First-principles data

AlBiO₃ (space group P4mm), under an applied pressure of 20 GPa
functional: DFT (r2SCAN)
volume: 10.0 Å³/atom

CaCu₂ (space group Imma), with the lattice vectors of CaAu₂
functional: SG4
density of states within about 0.2 eV of the Fermi level: 0.406 states/eV per atom

Ga₂Se₃TeTl₂ (space group R3m), +2.4% (0001) biaxial strain, out-of-plane dimension fixed
functional: PET-OMat-S+D3(BJ) (machine-learned potential)
energy relative to the unstrained cell: 8.077 meV/atom
mean in-plane stress, positive in tension: 1.763 GPa

HgNbRh₂ (space group I4/mmm), biaxial ε∥ = +2%, (001) plane
functional: hybrid DFT (HSE06)
volume: 16.0 Å³/atom

Cu2CdGeS2Se2 (space group C2)
functional: HISS+SOC
electron effective mass: 0.16 m_e

Si4GeSn3 (space group Cm), -2% uniaxial strain along [100]
functional: SevenNet-l3i5 (machine-learned potential)
volume: 25.7 Å³/atom

Cl₂CuK (space group I4̄2d)
functional: DFT-PBEsol
electron effective mass: 0.37 m_e

AuCuIn₂Te₄ (space group I4̄)
functional: SevenNet-0 (machine-learned potential)
transverse speed of sound in a polycrystal: 1.273 km/s
elastic Debye temperature: 133.7 K

platinum monogermanide (space group P2₁3)
functional: hybrid DFT (HSE06)
density of states within about 0.2 eV of the Fermi level: 0.291 states/eV per atom

AlInPSb (space group P3m1)
functional: B3LYP
calculated smallest direct gap: 1.062 eV

IrMoNiZn (space group I4̄m2)
functional: DFT-PBEsol
elastic constant C13: 220.8 GPa
elastic constant C33: 372.8 GPa
elastic constant C44: 98.21 GPa
Drude plasma energy (mean over directions): 3.949 eV
Drude plasma energy (in the basal plane): 4.374 eV
Drude plasma energy (along c): 2.918 eV

Cl₂F₂PbRb₂ (space group I4/mmm)
functional: hybrid DFT (HSE06)
formation energy: -2.18 eV/atom

YIn4GaN6 (space group C2/m)
functional: DFT (r2SCAN)
calculated smallest direct gap: 0.486 eV

C₃Ca₂N₆Zn (space group C2/m), under an applied pressure of 16 GPa
functional: DFT (r2SCAN)
remark: without LO-TO splitting
highest zone-center phonon: 2179 cm-1

AlGaZr (space group Pmma)
functional: PET-MAD-S 1.6 (machine-learned potential)
remark: doubtful: it relaxed to a cell whose proportions differ from the given one's by over 8%
lowest optical phonon at the zone centre (negative if imaginary): 67.66 cm⁻¹

GaMgNiRu (space group F4̄3m)
functional: hybrid DFT (HSE06)
bulk modulus: 160 GPa

HfNi₃ (space group Pm3̄m), with the lattice vectors of HfIr₃
functional: DFT (LDA)
mean Fermi velocity: 1.512 10⁵ m/s
largest spin moment on one atom: 0.000 μB

GeSi₃W₂ (space group P4/nmm)
functional: TM
volume: 13.7 Å³/atom

GeSi8C (space group R3m)
functional: DFT (LDA)
density of states within about 0.2 eV of the Fermi level: 0.082 states/eV per atom

HfO₇Si₂V (space group C2), under an applied pressure of 1.5 GPa
functional: PBEsol+SOC
magnetic moment: 0.27 μB/atom

Pt₂S₃Te (space group P3m1), +3% (0001) biaxial strain, out-of-plane dimension fixed
functional: HSE06+D3(BJ)
remark: doubtful: it relaxed to a cell whose proportions differ from the given one's by over 8%; without LO-TO splitting
highest zone-center phonon: 330 cm-1

Ba₂LuO₆Pd (space group Fm3̄m)
functional: HSEsol
density of states within about 0.2 eV of the Fermi level: 0.855 states/eV per atom

Au₂Cu₂Mg₂ScZr (space group P4̄m2), with the lattice vectors of Mg₂ScZrAu₂Ag₂
functional: vdW-DF3-opt1
density of states within about 0.2 eV of the Fermi level: 0.648 states/eV per atom

ZnHgO2 (space group C2/c), -1.5% biaxial strain in the (001) plane
functional: DFT-PBEsol
volume: 13.0 Å³/atom

Rb2BaSnI6 (space group R3)
functional: rev-vdW-DF2
volume: 51.0 Å³/atom

CMoV (space group P2/m)
functional: DFT (r2SCAN)
calculated band gap: 0.00 eV
expt.: CMoV (hexagonal): band gap 0 eV (a metal, no gap)

WAl5 (space group R-3c)
functional: PET-OMAD-S (machine-learned potential)
formation energy: -0.14 eV/atom

MoNb₃W₂ (space group P2/m)
functional: DFT-PBEsol
density of states within about 0.2 eV of the Fermi level: 0.591 states/eV per atom

InRu₂Zr (space group Cmmm)
functional: DFT (r2SCAN)
density of states within about 0.4 eV of the Fermi level: 0.626 states/eV per atom
highest zone-centre vibration of the computed cell: 235.7 cm⁻¹

MoNb₂P₄Ta (space group Pmm2)
functional: OFR2
formation energy: -0.93 eV/atom

CuInTe2 (space group I-42d)
functional: hybrid DFT (HSE06)
calculated smallest direct gap: 0.977 eV
expt.: band gap 0.96 eV (approximate)

HfNTa₂ (space group P4/nmm), under an applied pressure of 2 GPa
functional: DFT-PBEsol
density of states within about 0.2 eV of the Fermi level: 0.637 states/eV per atom